clean Co(0001) surface versus an a-SiO₂ surface with 4.1 OH groups per nm², initial uptake of HfCl4 after the inhibitor butanal (100 Pa; a layer with a one-molecule gap in each cell wherever it stays), p_precursor = 10 Pa by transition-state theory on r2SCAN+rVV10 (no better than guessing on published processes) (remark: this method missed its lab check on sticking probabilities; first steps on ideal surfaces, not a film's selectivity; one patch of a glass that a learned potential made; the slab has a lower form; this approach missed its lab check on selectivity; uptake on Co(0001) is rough) => log10 of the uptake rate on Co(0001) over that on SiO2 (150 °C) -8.1, log10 of the uptake rate on Co(0001) over that on SiO2 (250 °C) -7.4